Within r2SCAN ΔSCF on HSE06 geometries, a Si atom (bonded to 3 O at 1.62 to 1.65 Å and 1 Si at 2.56 Å; 1.3 Å from the defect's centre; 1.7 Å into the amorphous SiO2 from the interface) at an O vacancy (charge 0; 2.2 Å into the amorphous SiO2 from the interface) in a stack of SiO₂-capped Si₀.₇₅Ge₀.₂₅(001) pseudomorphically strained to silicon (remark: atoms' shifts narrowly missed their lab check; one small model of the interface; the alloy is an ordered stand-in; the frozen core made Si's shifts 12% too large in test molecules; includes this model's interface dipole) is found to have a Si 2p core-level shift (CLS) from the mean binding energy inside the Si₀.₇₅Ge₀.₂₅ in the absence of the defect of 3.25 eV.
Within PBEsol ΔSCF on HSE06 geometries, a Si atom (bonded to 1 H at 1.49 Å and 3 Si at 2.31 to 2.33 Å; bonded to the added H; 2.1 Å into the Si from the interface) at a Si vacancy with added H (charge 0; spin moment 1 μB; 3.0 Å into the Si from the interface) in a stack of model 3 of the SiO₂/Si(001) interface (remark: atoms' shifts narrowly missed their lab check; one small model of the interface; the mean of any spin-split line; atoms move off their sites; the frozen core made Si's shifts 12% too large in test molecules) is found to have a Si 2p chemical shift relative to the same atom in the absence of the defect of -0.06 eV.
A Si atom (bonded to 3 O at 1.60 to 1.63 Å and 1 Si at 2.38 Å; 1.4 Å from the defect's centre; 4.9 Å into the amorphous SiO2 from the interface) at an O vacancy (charge 0; 5.7 Å into the amorphous SiO2 from the interface) in a stack of orthorhombic Hf0.5Zr0.5O2(100) on amorphous SiO2 was studied in HSE06 ΔSCF (remark: atoms' shifts narrowly missed their lab check; one small model of the interface; the alloy is an ordered stand-in; the frozen core made Si's shifts 12% too large in test molecules), where its Si 2p chemical shift relative to the same atom in the absence of the defect equals -0.78 eV.
A Si atom (bonded to 2 O at 1.64 to 1.77 Å and 2 C at 1.86 to 1.88 Å; 3.2 Å from the defect's centre; 0.7 Å into the 4H-SiC from the interface) at a Si vacancy (charge +2; 0.7 Å into the 4H-SiC from the interface) in a stack of SiO₂/4H-SiC(112̄0) was studied in HSE06 ΔSCF (remark: atoms' shifts narrowly missed their lab check; one small model of the interface; includes a wider rearrangement of the stack; atoms move off their sites; the frozen core made Si's shifts 12% too large in test molecules), where its Si 2p chemical shift relative to the same atom in the absence of the defect equals 2.14 eV.
Within PBEsol ΔSCF on HSE06 geometries, a Si atom (bonded to 4 O at 1.61 to 1.64 Å; bonded to the added O; 2.6 Å into the amorphous SiO2 from the Si/SiO2 interface at the channel's upper face) at interstitial O (charge 0; 1.4 Å into the amorphous SiO2 from the Si/SiO2 interface at the channel's upper face) in a stack of HfO₂/SiO₂ on a (001)-oriented silicon substrate (remark: atoms' shifts narrowly missed their lab check; one small model of the interface; atoms move off their sites; the frozen core made Si's shifts 12% too large in test molecules; includes this model's interface dipole) is found to have a ΔEB(Si 2p) referenced to the mean EB inside the Si without the defect of 3.71 eV, an initial-state term of the Si 2p XPS chemical shift, measured from the mean peak position within the Si layer of the defect-free model of 1.66 eV and a Si 2p final-state shift, referenced to the mean peak position in the interior of the pristine Si of 2.05 eV.
Within HSE06 ΔSCF, a Si atom (bonded to 4 O at 1.59 to 1.68 Å; 2.8 Å from the defect's centre; 3.6 Å into the amorphous SiO2 from the interface) at an O vacancy (charge +2; 2.9 Å into the amorphous SiO2 from the interface) in a stack of model 2 of the amorphous SiO₂/amorphous InGaZnO₄ heterostructure (remark: atoms' shifts narrowly missed their lab check; one small model of the interface; includes a wider rearrangement of the stack; atoms move off their sites; the frozen core made Si's shifts 12% too large in test molecules) is found to have a Si 2p chemical shift from the average binding energy in the bulk-like region of the amorphous SiO₂ in the absence of the defect of 1.04 eV.
Within r2SCAN ΔSCF, a pair made of an interstitial Li atom and a Si atom occupying a Hf lattice site in monoclinic hafnium oxide in P2₁/c, No. 14 (charge +1, atom: Si with 5 O at 1.67 to 1.84 Å and 1 Li at 2.43 Å, part of the defect) (remark: such values missed their lab check; the frozen core may make Si's shifts 10 to 20% too large) is found to have a Si 2p BE shift referenced to the silicon-on-hafnium defect with charge 0 of 0.32 eV, a Si 2p initial-state CLS vs. Si_Hf (q = 0) of 0.51 eV and a final-state component of the Si 2p CLS (vs. Si_Hf with q = 0) of -0.19 eV.
A Si atom (bonded to 4 Si at 2.34 to 2.36 Å; 3.9 Å from the defect's centre; 3.4 Å into the Si from the interface) at a Si vacancy (charge 0; 3.4 Å into the Si from the interface) in a stack of pseudomorphic Si0.5Ge0.5 on Si(001) was studied in HSE06 ΔSCF (remark: atoms' shifts narrowly missed their lab check; one small model of the interface; the frozen core made Si's shifts 12% too large in test molecules; includes this model's interface dipole), where its Si 2p core-level shift (CLS) from the mean binding energy inside the Si₀.₅Ge₀.₅ in the absence of the defect equals -0.15 eV.
Within HSE06 ΔSCF, a Si atom (bonded to 3 O at 1.63 to 1.65 Å and 1 Si at 2.47 Å; 1.4 Å from the defect's centre; 5.9 Å into the amorphous SiO2 from the other interface) at an O vacancy (charge 0; 5.6 Å into the amorphous SiO2 from the interface) in a stack of SiO₂-capped Si₀.₅Ge₀.₅(001) pseudomorphically strained to silicon (remark: atoms' shifts narrowly missed their lab check; one small model of the interface; the alloy is an ordered stand-in; the frozen core made Si's shifts 12% too large in test molecules) is found to have a Si 2p chemical shift relative to the same atom in the absence of the defect of -0.58 eV.
A Si atom (bonded to 1 F at 1.68 Å, 1 O at 1.69 Å, 2 Si at 2.47 to 2.61 Å and 1 Ge at 2.47 Å; bonded to the added F; 0.1 Å into the amorphous SiO2 from the Si0.75Ge0.25/SiO2 interface at the channel's upper face) at an O vacancy with added F (charge -1; 0.6 Å into the amorphous SiO2 from the Si0.75Ge0.25/SiO2 interface at the channel's upper face) in a stack of HfO₂/SiO₂ bilayer on (001)-oriented Si₀.₇₅Ge₀.₂₅ epitaxially strained to the Si lattice was studied in PBEsol ΔSCF on HSE06 geometries (remark: atoms' shifts narrowly missed their lab check; one small model of the interface; the alloy is an ordered stand-in; the frozen core made Si's shifts 12% too large in test molecules; includes this model's interface dipole), where its Si 2p core-level shift (CLS) from the mean binding energy inside the Si₀.₇₅Ge₀.₂₅ in the absence of the defect equals 1.21 eV, its initial-state term of the Si 2p XPS chemical shift, measured from the mean peak position within the Si₀.₇₅Ge₀.₂₅ layer of the defect-free model equals 0.78 eV and its total Si 2p BE shift minus its initial-state part (ref. mean line inside defect-free Si₀.₇₅Ge₀.₂₅) equals 0.43 eV.
Within HSE06 ΔSCF on r2SCAN geometries, Rh on Si's site in 4H-SiC in P63mc (4H polytype, charge +1, on the Si site with 4 C at 1.89 to 1.90 Å, atom: Si with 4 C at 1.88 to 1.90 Å, 3.1 Å from the defect) (remark: such values missed their lab check; the frozen core may make Si's shifts 10 to 20% too large) is found to have a Si 2p XPS chemical shift vs. the equivalent site in the defect-free crystal of 0.36 eV and a Si 2p core-level shift with respect to the site-averaged pristine bulk value of 0.38 eV.
Within r2SCAN ΔSCF on HSE06 geometries, a Si atom (bonded to 1 O at 1.64 Å and 3 Si at 2.36 to 2.48 Å; 2.5 Å from the defect's centre; 1.1 Å into the Si from the interface) at a regular Si-Si bond with added F (charge -1; 1.0 Å into the Si from the interface) in a stack of Si(001)–Si₄O₅N₂ interface (remark: atoms' shifts narrowly missed their lab check; one small model of the interface; atoms move off their sites; a bond of the stack has broken; the frozen core made Si's shifts 12% too large in test molecules) is found to have a ΔEB(Si 2p) referenced to the mean EB inside the Si without the defect of 0.52 eV.
A Si atom (bonded to 4 O at 1.58 to 1.72 Å; 4.2 Å from the defect's centre; 0.9 Å into the amorphous SiO2 from the interface) at interstitial H (charge +1; 0.9 Å into the amorphous SiO2 from the interface) in a stack of amorphous HfO2 on amorphous SiO2 was studied in HSE06 ΔSCF (remark: atoms' shifts narrowly missed their lab check; one small model of the interface; the frozen core made Si's shifts 12% too large in test molecules), where its Si 2p chemical shift relative to the same atom in the absence of the defect equals 0.32 eV.
Se on Si's site next to Te on Si's site in diamond cubic Si in Fd-3m (charge +2, atom: Si with 3 Si at 2.34 to 2.35 Å and 1 Se at 2.40 Å, 2.4 Å from the defect) was studied in HSE06 ΔSCF on r2SCAN geometries (remark: such values missed their lab check; one k-point can split like atoms by about 0.3 eV; the frozen core may make Si's shifts 10 to 20% too large), where its Si 2p core-level shift relative to the perfect crystal equals 1.30 eV.